According to r2SCAN, Zn₃CdGe₂Si₂O₁₂ (space group P1, triclinic) has a density of 6.430 g/cm^3, an average nearest-neighbor distance of 1.860 Å, a cell parameter a of 4.975 Å, a lattice parameter b of 5.045 Å, a c lattice constant of 7.223 Å and an average bond length from Zn to its 4 closest atoms of 2.074 Å.

At the PBE+D3(BJ) level, Sn₃PbI₈ (space group P-3m1, trigonal) shows a density of 5.381 g/cm^3, an average nearest-neighbor distance of 3.193 Å, a cell parameter a of 8.984 Å, a c lattice constant of 6.969 Å, an average bond length from Pb to its 6 closest atoms of 3.233 Å and an average bond length from Sn to its 6 closest atoms of 3.189 Å.

At the PBEsol level, Pd₆TeSe₅ (space group R32, rhombohedral) shows a density of 8.741 g/cm^3, an average nearest-neighbor distance of 2.613 Å, a cell parameter a of 6.724 Å, a c lattice constant of 16.90 Å, an average bond length from Se to its 6 closest atoms of 2.638 Å and an average bond length from Te to its 6 closest atoms of 2.698 Å.

According to PBE+D3(BJ), ordered MoSe₁.₇₅S₀.₂₅ (space group R3m, rhombohedral) has a density of 6.910 g/cm^3, an average nearest-neighbor distance of 2.483 Å, a cell parameter a of 6.532 Å, a c lattice constant of 18.90 Å, an average bond length from S to its 3 closest atoms of 2.403 Å and an average bond length from Se to its 3 closest atoms of 2.528 Å.

At the PBEsol level, CdMg₂Zn₂Te₅ (space group Pm, monoclinic) shows a density of 4.929 g/cm^3, an average nearest-neighbor distance of 2.693 Å, a cell parameter a of 7.755 Å, a lattice parameter b of 4.446 Å, a c lattice constant of 18.38 Å and a conventional unit cell angle β of 98.62 deg.

According to PBEsol, Mg₂Zn₂Te₃Se (space group R3m, rhombohedral) has a density of 4.591 g/cm^3, an average nearest-neighbor distance of 2.618 Å, a cell parameter a of 4.326 Å, a c lattice constant of 42.91 Å, an average bond length from Se to its 4 closest atoms of 2.580 Å and an average bond length from Te to its 4 closest atoms of 2.693 Å.

At the r2SCAN level, Sn3Si7C2 (space group Cm) shows a density of 4.370 g/cm^3, an average nearest-neighbor distance of 2.148 Å, a cell parameter a of 16.83 Å, a lattice parameter b of 3.227 Å, a c lattice constant of 8.374 Å and a conventional unit cell angle β of 105.5 deg.

According to PBEsol, Nb₂VMoO₆ (space group R3, rhombohedral) has a density of 6.665 g/cm^3, an average nearest-neighbor distance of 2.020 Å, a cell parameter a of 4.839 Å, a c lattice constant of 15.80 Å, an average bond length from V to its 6 closest atoms of 2.023 Å and an average bond length from Nb to its 6 closest atoms of 2.085 Å.

According to PBEsol, Al2Ga4P3As3 (space group P1) has a density of 4.198 g/cm^3, an average nearest-neighbor distance of 2.383 Å, a cell parameter a of 6.803 Å, a lattice parameter b of 6.804 Å, a c lattice constant of 6.807 Å and an average bond length from Al to its 4 closest atoms of 2.409 Å.

According to rVV10, Ge₃ZnO₄ (space group Pmm2, orthorhombic) has a density of 4.607 g/cm^3, an average nearest-neighbor distance of 2.002 Å, a cell parameter a of 4.099 Å, a lattice parameter b of 6.694 Å, a c lattice constant of 4.561 Å and an average bond length from Ge to its 4 closest atoms of 2.120 Å.

According to r2SCAN, LaZn₃PbSi (space group P6₃/mmc, hexagonal) has a density of 7.475 g/cm^3, an average nearest-neighbor distance of 2.856 Å, a cell parameter a of 5.758 Å, a c lattice constant of 8.823 Å, an average bond length from Si to its 6 closest atoms of 2.762 Å and an average bond length from Pb to its 6 closest atoms of 2.762 Å.

According to r2SCAN, HfZr₂TiNbN₅ (space group Imm2, orthorhombic) has a density of 8.462 g/cm^3, an average nearest-neighbor distance of 2.203 Å, a cell parameter a of 3.163 Å, a lattice parameter b of 4.490 Å, a c lattice constant of 15.80 Å and an average bond length from Ti to its 6 closest atoms of 2.205 Å.

According to PBE, MnFeS₂O₈ (space group C2/m, monoclinic) has a density of 3.434 g/cm^3, an average nearest-neighbor distance of 1.584 Å, a cell parameter a of 8.148 Å, a lattice parameter b of 5.344 Å, a c lattice constant of 6.728 Å and a conventional unit cell angle β of 90.84 deg.

According to PBEsol, HfSnO₄ (space group I4₁/amd, tetragonal) has a density of 7.785 g/cm^3, an average nearest-neighbor distance of 1.967 Å, a cell parameter a of 6.734 Å, a c lattice constant of 6.795 Å and an average bond length from Sn to its 4 closest atoms of 1.942 Å.

According to r2SCAN, IrPd₂Ni₃Si₃ (space group Amm2, orthorhombic) has a density of 9.872 g/cm^3, an average nearest-neighbor distance of 2.323 Å, a cell parameter a of 3.578 Å, a lattice parameter b of 10.10 Å, a c lattice constant of 6.198 Å and an average bond length from Pd to its 11 closest atoms of 2.663 Å.

According to PBEsol, InAl₄BN₆ (space group Cm, monoclinic) has a density of 4.223 g/cm^3, an average nearest-neighbor distance of 1.805 Å, a cell parameter a of 11.46 Å, a lattice parameter b of 3.091 Å, a c lattice constant of 7.297 Å and a conventional unit cell angle β of 104.9 deg.

At the PBE level, ZrTi₂Ta₂N₅ (space group Immm, orthorhombic) shows a density of 9.678 g/cm^3, an average nearest-neighbor distance of 2.174 Å, a cell parameter a of 3.104 Å, a lattice parameter b of 4.398 Å, a c lattice constant of 15.56 Å and an average bond length from Ta to its 6 closest atoms of 2.199 Å.

At the PBEsol level, Y₃In₂AlGa₂N₈ (space group Cm, monoclinic) shows a density of 6.675 g/cm^3, an average nearest-neighbor distance of 2.185 Å, a cell parameter a of 21.19 Å, a lattice parameter b of 3.232 Å, a c lattice constant of 5.666 Å and a conventional unit cell angle β of 96.47 deg.

According to PBE+D3(BJ), ordered BeI₁.₅Br₀.₅ (space group Cm, monoclinic) has a density of 4.144 g/cm^3, an average nearest-neighbor distance of 2.302 Å, a cell parameter a of 12.61 Å, a lattice parameter b of 5.840 Å, a c lattice constant of 5.871 Å and a conventional unit cell angle β of 117.4 deg.

At the PBE level, YAlSc₂In₂N₆ (space group C2, monoclinic) shows a density of 5.963 g/cm^3, an average nearest-neighbor distance of 2.190 Å, a cell parameter a of 5.598 Å, a lattice parameter b of 9.769 Å, a c lattice constant of 5.574 Å and a conventional unit cell angle β of 108.4 deg.

At the PBEsol level, Hf₃As₂ (space group C2/m, monoclinic) shows a density of 11.99 g/cm^3, an average nearest-neighbor distance of 2.679 Å, a cell parameter a of 14.13 Å, a lattice parameter b of 3.594 Å, a c lattice constant of 9.951 Å and a conventional unit cell angle β of 131.3 deg.

According to PBEsol, MgZn₃Sn₂Si₂O₁₂ (space group R3, rhombohedral) has a density of 5.759 g/cm^3, an average nearest-neighbor distance of 1.878 Å, a cell parameter a of 5.074 Å, a c lattice constant of 27.39 Å, an average bond length from Zn to its 3 closest atoms of 1.996 Å and an average bond length from Mg to its 3 closest atoms of 2.057 Å.

According to r2SCAN, Na₂BiNbO₆ (space group Fm-3m, cubic) has a density of 5.634 g/cm^3, an average nearest-neighbor distance of 2.151 Å, a cell parameter a of 8.058 Å and an average bond length from Na to its 12 closest atoms of 2.849 Å.

At the PBEsol level, Ag3CuAu2In2 (space group Pmm2) shows a density of 11.95 g/cm^3, an average nearest-neighbor distance of 2.784 Å, a cell parameter a of 2.991 Å and an average bond length from Au to its 10 closest atoms of 2.901 Å.

At the r2SCAN level, Pb₈SeS₃Te₄ (space group I4/mmm, tetragonal) shows a density of 7.744 g/cm^3, an average nearest-neighbor distance of 3.134 Å, a cell parameter a of 8.922 Å, a c lattice constant of 12.62 Å, an average bond length from Se to its 6 closest atoms of 3.199 Å and an average bond length from S to its 6 closest atoms of 3.140 Å.

According to PBE, Ta₄NbWC₂N₄ (space group Imm2, orthorhombic) has a density of 12.85 g/cm^3, an average nearest-neighbor distance of 2.086 Å, a cell parameter a of 5.832 Å, a lattice parameter b of 9.201 Å, a c lattice constant of 5.206 Å and an average bond length from Nb to its 3 closest atoms of 2.060 Å.

At the r2SCAN level, CdAl₂SO₃ (space group R-3m, rhombohedral) shows a density of 4.734 g/cm^3, an average nearest-neighbor distance of 2.054 Å, a cell parameter a of 6.259 Å, a c lattice constant of 15.29 Å, an average bond length from O to its 4 closest atoms of 2.050 Å and an average bond length from S to its 4 closest atoms of 2.295 Å.

According to PBE, Cd₃HgSe₂S₂ (space group Pm, monoclinic) has a density of 5.638 g/cm^3, an average nearest-neighbor distance of 2.601 Å, a cell parameter a of 7.009 Å, a lattice parameter b of 4.293 Å, a c lattice constant of 7.439 Å and a conventional unit cell angle β of 90.02 deg.

At the rev-vdW-DF2 level, Mo₃WSe₂Te₆ (space group Pmm2, orthorhombic) shows a density of 7.970 g/cm^3, an average nearest-neighbor distance of 2.668 Å, a cell parameter a of 3.478 Å, a lattice parameter b of 13.89 Å, a c lattice constant of 6.019 Å and an average bond length from Mo to its 6 closest atoms of 2.673 Å.

According to PBE, TeSeO₆ (space group P2₁/c, monoclinic) has a density of 5.530 g/cm^3, an average nearest-neighbor distance of 1.847 Å, a cell parameter a of 4.966 Å, a lattice parameter b of 5.109 Å, a c lattice constant of 8.713 Å and a conventional unit cell angle β of 124.7 deg.

According to PBEsol, V₂AlGaO₆ (space group R3, rhombohedral) has a density of 5.143 g/cm^3, an average nearest-neighbor distance of 1.905 Å, a cell parameter a of 4.907 Å, a c lattice constant of 13.69 Å, an average bond length from Al to its 6 closest atoms of 1.921 Å and an average bond length from Ga to its 6 closest atoms of 2.002 Å.

At the r2SCAN level, Ag2AlGaTe4 (space group I-4) shows a density of 5.569 g/cm^3, an average nearest-neighbor distance of 2.675 Å, a cell parameter a of 6.364 Å, a c lattice constant of 12.12 Å, an average bond length from Ga to its 4 closest atoms of 2.644 Å and an average bond length from Al to its 4 closest atoms of 2.635 Å.